Simulation summary

- tetragonal Pb4FeRuTa2O12 (space group I4/mmm, no. 139), -3% uniaxial strain along [100]: r2SCAN magnetic moment 0.30 μB/atom
- Na5Cr2Ni4O12 (space group P-1): PBE+U magnetic moment 0.39 μB/atom